Simulation summary

hydroxylated wurtzite ZnO(0001) (5.6 bridging OH/nm²), surface Zn atom (bonded to 4 O; 1.3 Å below the adsorbate-free surface's top heavy atom) beside intact adsorbed iPrOH, 0.92 nm⁻² coverage | HSE06 ΔSCF on r²SCAN+rVV10 geometries (remark: the slab has an unscreened polarization field; the slab's own field lowers the top's lines by roughly 0.2 eV against the substrate's; its calibration, in a metal, may not carry over; at best metastable, as a reacted form is lower; a bond of the surface opens) | Zn 2p3/2 BE (vs. E_vac of the adsorbate-free surface, one-point calibration to experiment) 1024.80 eV